Calculated properties

At the detailed balance with unit sticking on optB88-vdW//rev-vdW-DF2 level, adsorbed SiH₃CH₃ on Sc–Si-terminated ScSi(010) (lattice constants ordered c < a < b) (remark: the same calculation in rev-vdW-DF2 missed its lab check on binding energies) shows a log10(kd/s⁻¹) for desorption at 200 °C of 4.0, a log10(kd/s⁻¹) for desorption at 300 °C of 6.1 and a log10(kd/s⁻¹) for desorption at 400 °C of 7.5. According to ωB97X-D3(BJ), gaseous RhCp(C2Me2) (name: (2-butyne)(cyclopentadienyl)rhodium) has a minimum center–ligand bond length r(Rh–C) of 1.926 angstrom, a maximum Rh–C distance (central atom to ligand) of 2.243 angstrom and a C2Me2-Rh-Cp angle of 180 degrees. At the r2SCAN level, TiN [Fm3̄m] (in tension along [110], other stresses relaxed) shows a deformation energy ΔE at 1% strain in tension of 1.4 meV per atom, a deformation energy ΔE at 2.5% strain in tension of 8.6 meV per atom, a deformation energy ΔE at 5% strain in tension of 32.2 meV per atom, a deformation energy ΔE at 7.5% strain in tension of 68.6 meV per atom, a deformation energy ΔE at 10% strain in tension of 115.3 meV per atom and a deformation energy ΔE at 12.5% strain in tension of 170.4 meV per atom. At the PBEsol level, a substitutional Al impurity at the Si site (Al_Si) in C54-TiSi₂ (remark: not checked against measurements) shows a relaxation volume of 3.5 Å^3, a dE_f/dε for biaxial strain in the (001) plane, tension positive of -42 meV/% and a slope of defect formation energy vs. axial tensile strain, uniaxial stress in the [100] direction of -22 meV/%. According to HSE06, a substitutional Te impurity at the As site (Te_As) in ZB GaAs (remark: this method missed its lab check) has a maximum stable charge state, q_max of 1 e and a lowest thermodynamically stable charge state of 0.00 e. At the B2GP-PLYP-D3(BJ)//ωB97X-D3(BJ) level, gaseous SiEt3Cl (name: chlorotriethylsilane) (remark: not checked against measurements) shows a first vertical ionization energy of 9.89 eV and an adiabatic ionisation energy of 9.06 eV. At the r2SCAN-D4//ωB97X-D3(BJ) level, Cl atom elimination from OsOCl upon gas-phase electron capture to leave the OsO⁻ anion (remark: not checked against measurements) shows a thermodynamic threshold energy at 0 K of 2.60 eV. According to r2SCAN on r2SCAN+rVV10 geometries, a surface Al atom (bonded to 6 Ru and Al, and to F of the adsorbate; 0.2 Å above the adsorbate-free surface's top heavy atom; one of 2 alike) beside intact adsorbed MoF6 on pristine RuAl (110) facet (coverage 1.00 per nm²) (remark: partly dissociated, with a bond stretched by over 18%; at best metastable, as a reacted form is lower) has a Q_Bader of Al (ground state) of 1.95 e and a Bader atomic charge q(Al) in the core-hole final state, hole charge counted of 0.79 e. At the HSE06 on r2SCAN+rVV10 geometries level, polar orthorhombic (Pca21) Hf0.5Zr0.5O2 with Ce on 6.25% of the cation sites (clamped to the polar phase's (111) plane at +3% biaxial strain, in its own lowest orientation, one quasi-random Hf15Zr15Ce2O64 cell) (remark: not checked against measurements) shows a computed bandgap energy (counting any defect levels) of 3.88 eV. At the HSE06 on r2SCAN+rVV10 geometries level, the non-polar Pbcn phase of HfO₂ with 6.25% of the cations replaced by Si (clamped to the polar phase's (001) plane at 0% biaxial strain, in its own lowest orientation, one quasi-random Hf30Si2O64 cell) (remark: not checked against measurements) shows a computed bandgap energy (counting any defect levels) of 5.94 eV. At the transition-state theory with Eckart tunneling on ωB97M-V//ωB97X-D3(BJ) level, the gas-phase oxidative addition Ir(MeCp) + NH3 → IrH(MeCp)(NH2) (remark: this method missed its lab check on rates; in ωB97M-V at 300 °C it's limited by collisions, so only an upper bound; needs a change of spin, so may be far slower; overstated, as the saddle lies below the reactants; may be far slower at low pressure; strong spin-orbit coupling is left out) shows a log10 of the per-collision reaction probability at 100 °C for the triplet pathway in the high-pressure limit of 0.0, a log10 of the per-collision reaction probability at 200 °C for the triplet pathway in the high-pressure limit of 0.0, a log10 of the per-collision reaction probability at 300 °C for the triplet pathway in the high-pressure limit of 0.0 and a log10 of the per-collision reaction probability at 400 °C for the triplet pathway in the high-pressure limit of -0.1. According to ωB97M-V//PBE0-D3(BJ), the gas-phase reaction InMe2(OtBu) → InMe2(OH) + Me2C=CH2 (remark: not checked against measurements) has a heat of reaction at 298 K (ΔH, negative if exothermic) of 59.6 kJ/mol, a reaction Gibbs energy, ΔrG, at T = 298 K and p = 1 bar of 5 kJ/mol, a reaction Gibbs energy, ΔrG, at T = 500 K and p = 1 bar of -34 kJ/mol and a reaction Gibbs energy, ΔrG, at T = 700 K and p = 1 bar of -73 kJ/mol. At the r2SCAN+rVV10 level, the band of the rock of SiH2 bonded to two Ge (one mode per cell) at the reacting site after the step SiH2(g) → SiH2* (at neighbouring atoms of two dimers in one row (bare Ge and bare Ge)) on silicon (001) (clean, 2x1 reconstruction) (2.4 nm² cell) (remark: the product may have lower forms) shows a wave number (harmonic) of 401 1/cm and a ν̃_harm with H replaced by ²H of 314 1/cm. At the ωB97M-V/SMD//B3LYP-D4 with 12 explicit outer waters plus a DLPNO-CCSD(T) correction found without them level, the acid dissociation [TiO(C₃H₂O₄)(H₂O)₃] ⇌ [Ti(C₃H₂O₄)(OH)₃(H₂O)]⁻ + H⁺ in water (ligand, in any protonation state: malonate) (remark: the same calculation in ωB97M-V/SMD missed its lab check; the method's mean absolute error on like measurements is 1.9 log units) shows an acid dissociation constant (pKa) at 25 °C of 10.3. At the HISS + transition-state theory with a kT/h prefactor level, near-interface oxygen vacancy in a-Al₂O₃/a-InGa₃Zn₂O₈ (6.7 Å into the amorphous InGa3Zn2O8 from interface 2, total charge +1, reaction: H in the O vacancy → the vacancy + H on a nearby anion) (remark: one path at one site in one model; more than one step, with one saddle converged; not checked against measurements) shows a log₁₀ of the forward reaction rate (s⁻¹) including zero-point energy at 125 °C of -7.5 and a log₁₀ of the forward reaction rate (s⁻¹) including zero-point energy at 400 °C of 1.1. According to optB88-vdW//rev-vdW-DF2, a layer of H adatoms on the N-terminated ε-TaN(101̄1) surface (1.12 nm² cell) (remark: not checked against measurements) has a mean reaction energy per adsorbate for forming the adlayer from H₂(g), at 23.2 nm⁻² of -0.34 eV.